Simulation summary

With r2SCAN, we obtain for As₄LaRh₆ (space group #187) a DOS(E_F) of 0.51 per eV per atom.